Computed values

According to r2SCAN molecular dynamics, the recoil ejection of SiF2 from the surface of (2×1)-reconstructed Si0.5Ge0.5(100) surface with one H bonded to each dimer atom and 1.6 HF per nm² added afterward (kick along the outward normal to the group SiF2 as a whole, which has 1 Si-Si and 1 Si-Ge bonds to the surface and whose Si lies 1.45 Å below the highest atom, 1.22 nm² cell at 0 K, one trajectory after a recoil of 4.909 eV) has a kinetic energy of the SiF2 along the normal (at 464.8 fs) of 0.05 eV.